[DFT (PBEsol)] hexagonal close-packed Mg: wavenumber of the lowest-lying optical phonon at the Brillouin zone centre (negative if imaginary) = 131.9 cm^-1
[SevenNet-0 (machine-learned potential)] KLaZr2O6 (space group Pmm2): wavenumber of the lowest-lying optical phonon at the Brillouin zone centre (negative if imaginary) = 40.71 cm^-1
[SevenNet-l3i5 (machine-learned potential)] Sc2YN3 (space group I4/mmm): wavenumber of the lowest-lying optical phonon at the Brillouin zone centre (negative if imaginary) = 166.3 cm^-1
[r2SCAN meta-GGA] PdPt2 (space group P-3m1): wavenumber of the lowest-lying optical phonon at the Brillouin zone centre (negative if imaginary) = 67.00 cm^-1
[PET-OMat-S (machine-learned potential)] In4B4As3Sb5 (space group Pmm2): wavenumber of the lowest-lying optical phonon at the Brillouin zone centre (negative if imaginary) = 21.21 cm^-1
[PET-OMat-S (machine-learned potential)] Ta5NbC3N3 (space group Imm2): wavenumber of the lowest-lying optical phonon at the Brillouin zone centre (negative if imaginary) = 134.4 cm^-1
[PET-MAD-S 1.6 (machine-learned potential)] KHfPBr2 (space group P-6m2): wavenumber of the lowest-lying optical phonon at the Brillouin zone centre (negative if imaginary) = 58.67 cm^-1
[PET-OMAD-S (machine-learned potential)] HfZr3AlN3 (space group P-6m2): wavenumber of the lowest-lying optical phonon at the Brillouin zone centre (negative if imaginary) = 41.58 cm^-1
[PET-OMat-S (machine-learned potential)] Ag3Cu2NiSn2 (space group Pm): wavenumber of the lowest-lying optical phonon at the Brillouin zone centre (negative if imaginary) = 47.45 cm^-1
[PET-MAD-S 1.6 (machine-learned potential)] MoRu2Al (space group Fm-3m): wavenumber of the lowest-lying optical phonon at the Brillouin zone centre (negative if imaginary) = 134.0 cm^-1
[MACE-MPA-0+D3(BJ) (machine-learned potential)] Mg3S2Se (space group P3m1): wavenumber of the lowest-lying optical phonon at the Brillouin zone centre (negative if imaginary) = 51.01 cm^-1
[MACE-MPA-0 (machine-learned potential)] Mg2HfZrO6 (space group P4/mmm): wavenumber of the lowest-lying optical phonon at the Brillouin zone centre (negative if imaginary) = -289.9 cm^-1